| Crystal | Symmetry | Method | Result |
|---|---|---|---|
| Sr2GaSn2 | C2/m | r²SCAN | elastic stiffness C44 25.2 GPa; elastic stiffness C55 25.1 GPa; elastic stiffness C66 16.5 GPa; elastic stiffness C15 0.2 GPa; elastic stiffness C25 2.9 GPa; elastic stiffness C35 -0.2 GPa |
| TaRhAu | Imm2 | r²SCAN | elastic stiffness C44 90.3 GPa; elastic stiffness C55 79.2 GPa; elastic stiffness C66 143 GPa |
| C18H14Cl4N2O6 | P-1 | r2SCAN+rVV10 | elastic stiffness C44 9.2 GPa; elastic stiffness C55 15.7 GPa; elastic stiffness C66 16.1 GPa; elastic stiffness C14 5.3 GPa; elastic stiffness C15 -13.2 GPa; elastic stiffness C16 -6.1 GPa |
| HoRh2Ge2 | I4/mmm | r²SCAN | elastic stiffness C11 225 GPa; elastic stiffness C12 116 GPa; elastic stiffness C13 105 GPa; elastic stiffness C33 237 GPa; elastic stiffness C44 69.6 GPa; elastic stiffness C66 101 GPa |